Calculated properties

PbHgF6 (R-3, rhombohedral) by DFT-r2SCAN -> electronic permittivity 2.87, lowest optical vibration at Γ 67 cm⁻¹, highest vibration at Γ, with the longitudinal shift 541 cm⁻¹, polar coupling factor 1/ε∞ − 1/ε0 0.238